Computed values

Crystal, Functional, Remark, Ideal work of separation (W_sep) [J/m^2]
I41md NbP(001) on Cmcm Sr2Ta2O7(010), r2SCAN+rVV10, this method failed a lab check: work of separation, 0.42